Computed values

compound & symmetry & case & method & remark & result \\
\hline
K2HfH6 & P-62m & substitutional Na on the K site & r2SCAN with HSE06 band edges & - & number of singly occupied orbitals in the +2 charge state 0.00; number of singly occupied orbitals in the +1 charge state 1; number of singly occupied orbitals in the 0 charge state 0.00 \\
Sr2NbN3 & C2/c & Nb monovacancy & r2SCAN with HSE06 band edges & further charges may be stable & number of singly occupied orbitals in the -1 charge state 2; number of singly occupied orbitals in the -3 charge state 2 \\
Y2WO6 (yttrium oxytungstate) & P212121 & W-on-Y antisite, site 4a at 0.02 0.1 0.47 & r2SCAN with HSE06 band edges & - & number of singly occupied orbitals in the -1 charge state 2 \\
Ca2GeO4 (dicalcium germanate) & Pnma & substitutional Al on the Ge site & r2SCAN with HSE06 band edges & - & number of singly occupied orbitals in the +1 charge state 0.00 \\
orthorhombic ZnSiN2 & Pna21 & Si vacancy & r2SCAN with HSE06 band edges & - & number of singly occupied orbitals in the -2 charge state 2 \\
CsTa3O6(SeO3)2 & P-3m1 & substitutional Cl on the O site, site 6i at 0.49 0.51 0.82 & r2SCAN with HSE06 band edges & - & number of singly occupied orbitals in the +1 charge state 0.00; number of singly occupied orbitals in the 0 charge state 1; number of singly occupied orbitals in the -1 charge state 0.00 \\
6H-perovskite Ba3MgSb2O9 & - & substitutional Ni on the Mg site & r2SCAN with HSE06 band edges & - & number of singly occupied orbitals in the -2 charge state 2 \\
rhombohedral perovskite lanthanum aluminium oxide & - & substitutional N on the O site & r2SCAN with HSE06 band edges & further charges may be stable & number of singly occupied orbitals in the +2 charge state 1 \\
BaHfN2 & P4/nmm & Hf monovacancy & r2SCAN with HSE06 band edges & - & number of singly occupied orbitals in the 0 charge state 2 \\
Sr3ScP3 & P21/c & Sc monovacancy & r2SCAN+rVV10 with HSE06 band edges & - & number of singly occupied orbitals in the +3 charge state 0.00; number of singly occupied orbitals in the +1 charge state 0.00; number of singly occupied orbitals in the -2 charge state 1; number of singly occupied orbitals in the -3 charge state 0.00 \\
SrAs2O6 & P-31m & substitutional Mo on the As site & r2SCAN with HSE06 band edges & - & number of singly occupied orbitals in the -1 charge state 2 \\
BaLa2O4 & Fd-3m & substitutional vanadium on the La site & r2SCAN with HSE06 band edges & further charges may be stable & number of singly occupied orbitals in the -2 charge state 2 \\
Sr2SnO4 (distrontium stannate) & Cmce & O self-interstitial & r2SCAN with HSE06 band edges & further charges may be stable & number of singly occupied orbitals in the +2 charge state 0.00 \\
Y2(CO3)3 (diyttrium tricarbonate) & I213 & O self-interstitial & r2SCAN with HSE06 band edges & - & number of singly occupied orbitals in the -1 charge state 1 \\
Ba3SrZn2W2O12 & R3m & W monovacancy, site 3a at 0 0 0.87 & r2SCAN with HSE06 band edges & - & number of singly occupied orbitals in the 0 charge state 2 \\
sulvanite Cu3VS4 & - & Cu self-interstitial & r2SCAN with HSE06 band edges & - & number of singly occupied orbitals in the -1 charge state 2 \\
ilmenite-type lithium metaniobate & R-3 & Li-on-Nb antisite & r2SCAN with HSE06 band edges & further charges may be stable & number of singly occupied orbitals in the -1 charge state 1 \\
rutile germanium(IV) oxide & P42/mnm & Ge monovacancy & r2SCAN with HSE06 band edges & - & number of singly occupied orbitals in the +2 charge state 2; number of singly occupied orbitals in the +1 charge state 1; number of singly occupied orbitals in the 0 charge state 0.00; number of singly occupied orbitals in the -2 charge state 2; number of singly occupied orbitals in the -3 charge state 1; number of singly occupied orbitals in the -4 charge state 0.00 \\
BGO (bismuth orthogermanate) & - & Ge monovacancy & r2SCAN with HSE06 band edges & - & number of singly occupied orbitals in the +4 charge state 2 \\
M-YTaO4 & C2/c & Co on Ta's site & r2SCAN with HSE06 band edges & - & number of singly occupied orbitals in the +2 charge state 4 \\
high-temperature yttrium tetrahydroborate & - & Y self-interstitial & r2SCAN with HSE06 band edges & further charges may be stable & number of singly occupied orbitals in the +1 charge state 2 \\